1. Cs2NaIrCl6 in Fm-3m, uniaxial [110] strain of -0.8%: r²SCAN total (electronic + ionic) dielectric constant 6.2